Computed values

Calculations on Zr2TiGe6 [C222] with PBEsol yield a frequency of the lowest Γ-point optical mode (negative values denote imaginary frequencies) of 95.87 cm⁻¹. Calculations on Ba7Y3O2 [Cmmm] with SevenNet-l3i5 (machine-learned potential) yield a frequency of the lowest Γ-point optical mode (negative values denote imaginary frequencies) of -85.47 cm⁻¹. Calculations on Mo1 O12 Y6 [R-3, no. 148] with PET-OMat-S (machine-learned potential) yield a frequency of the lowest Γ-point optical mode (negative values denote imaginary frequencies) of 109.8 cm⁻¹. With PBEsol, we obtain for Al1 Cd5 Ir6 [Immm, no. 71] a frequency of the lowest Γ-point optical mode (negative values denote imaginary frequencies) of 29.65 cm⁻¹. Calculations on Si7GeSn6 [Imm2] with MACE-MPA-0 (machine-learned potential) yield a frequency of the lowest Γ-point optical mode (negative values denote imaginary frequencies) of 32.40 cm⁻¹. With PET-MAD-S 1.6 (machine-learned potential), we obtain for CaPdAlGe [R3m] a frequency of the lowest Γ-point optical mode (negative values denote imaginary frequencies) of 131.7 cm⁻¹. With rVV10, we obtain for C18H16N2O4 [P-1] a frequency of the lowest Γ-point optical mode (negative values denote imaginary frequencies) of 60.91 cm⁻¹. Calculations on Ca3Cu2Cd2P4 [P-3m1] with PBEsol yield a frequency of the lowest Γ-point optical mode (negative values denote imaginary frequencies) of 59.84 cm⁻¹. Calculations on Cu2 O8 Ti3 [C2/m, no. 12] with SevenNet-l3i5 (machine-learned potential) yield a frequency of the lowest Γ-point optical mode (negative values denote imaginary frequencies) of 11.94 cm⁻¹. Calculations on Br2 O1 Pu2 S1 [P-4m2, no. 115] with SevenNet-l3i5 (machine-learned potential) yield a frequency of the lowest Γ-point optical mode (negative values denote imaginary frequencies) of -109.8 cm⁻¹. Calculations on CH3N3O2Se [P-1] with rVV10 yield a frequency of the lowest Γ-point optical mode (negative values denote imaginary frequencies) of 51.30 cm⁻¹. Calculations on 1T-MnTe<sub>2</sub> [P-3m1, no. 164] with r2SCAN+rVV10 yield a frequency of the lowest Γ-point optical mode (negative values denote imaginary frequencies) of 81.45 cm⁻¹. With PBEsol, we obtain for Hf2ZnAl [Amm2] a frequency of the lowest Γ-point optical mode (negative values denote imaginary frequencies) of 103.9 cm⁻¹. Calculations on Fe3CoPt4 [C2/m] with MACE-MPA-0 (machine-learned potential) yield a frequency of the lowest Γ-point optical mode (negative values denote imaginary frequencies) of 77.60 cm⁻¹. With SevenNet-l3i5+D3(BJ) (machine-learned potential), we obtain for Cu1 H2 Na1 S2 [Pm, no. 6] a frequency of the lowest Γ-point optical mode (negative values denote imaginary frequencies) of 32.51 cm⁻¹. Calculations on Bi2 Sb4 Se1 Te8 [P3m1, no. 156] with PET-OMat-S+D3(BJ) (machine-learned potential) yield a frequency of the lowest Γ-point optical mode (negative values denote imaginary frequencies) of 16.89 cm⁻¹. Calculations on Al1 La2 Rh3 [R-3m, no. 166] with r²SCAN yield a frequency of the lowest Γ-point optical mode (negative values denote imaginary frequencies) of 80.79 cm⁻¹. With MACE-MPA-0 (machine-learned potential), we obtain for NiAlPb [F-43m] a frequency of the lowest Γ-point optical mode (negative values denote imaginary frequencies) of 163.4 cm⁻¹. Calculations on MoMnNi2 [I4/mmm] with MACE-MPA-0 (machine-learned potential) yield a frequency of the lowest Γ-point optical mode (negative values denote imaginary frequencies) of 142.8 cm⁻¹. With rVV10, we obtain for C<sub>24</sub>H<sub>14</sub>N<sub>2</sub>O<sub>2</sub>Se<sub>2</sub> [P2<sub>1</sub>/c, no. 14] a frequency of the lowest Γ-point optical mode (negative values denote imaginary frequencies) of 21.65 cm⁻¹. Calculations on MoVS3Se [Pm] with rVV10 yield a frequency of the lowest Γ-point optical mode (negative values denote imaginary frequencies) of 88.19 cm⁻¹. With PET-OMat-S (machine-learned potential), we obtain for Ge2 Pd4 Si2 Ti2 Zr1 [Immm, no. 71] a frequency of the lowest Γ-point optical mode (negative values denote imaginary frequencies) of 79.25 cm⁻¹. With PET-OMat-S (machine-learned potential), we obtain for Al1 Cr4 Mo1 [F-43m, no. 216] a frequency of the lowest Γ-point optical mode (negative values denote imaginary frequencies) of 195.2 cm⁻¹. With EAM (force field), we obtain for Ta2Pt9Ni [P4/mmm] a frequency of the lowest Γ-point optical mode (negative values denote imaginary frequencies) of 46.09 cm⁻¹. With MACE-MPA-0 (machine-learned potential), we obtain for Cu2CdGeS3Te [Cm] a frequency of the lowest Γ-point optical mode (negative values denote imaginary frequencies) of 50.28 cm⁻¹. Calculations on Ag2 Mo5 [C2/m, no. 12] with PBEsol yield a frequency of the lowest Γ-point optical mode (negative values denote imaginary frequencies) of -87.85 cm⁻¹. Calculations on Ni1 Si4 Ti1 [F222, no. 22] with MACE-MPA-0 (machine-learned potential) yield a frequency of the lowest Γ-point optical mode (negative values denote imaginary frequencies) of 84.17 cm⁻¹. Calculations on Co8 Ti1 [I4/mmm, no. 139] with PET-OMat-S (machine-learned potential) yield a frequency of the lowest Γ-point optical mode (negative values denote imaginary frequencies) of 147.2 cm⁻¹. With SevenNet-0 (machine-learned potential), we obtain for Ti8Co3Cu5 [P4mm] a frequency of the lowest Γ-point optical mode (negative values denote imaginary frequencies) of -30.31 cm⁻¹. Calculations on C<sub>17</sub>H<sub>15</sub>NS<sub>4</sub> [P1, no. 1] with r2SCAN+D3(BJ) (remark: doubtful: the cell isn't fully relaxed) yield a frequency of the lowest Γ-point optical mode (negative values denote imaginary frequencies) of 52.04 cm⁻¹, an average high-frequency dielectric constant of 3.870 and a polarization-averaged long-wavelength refractive index of 1.967. With PBEsol, we obtain for HfCr3Al2C2 [P3m1] a frequency of the lowest Γ-point optical mode (negative values denote imaginary frequencies) of 85.13 cm⁻¹. With PET-MAD-S 1.6+D3(BJ) (machine-learned potential), we obtain for Al1 F1 Te1 [P-1, no. 2] a frequency of the lowest Γ-point optical mode (negative values denote imaginary frequencies) of 80.48 cm⁻¹.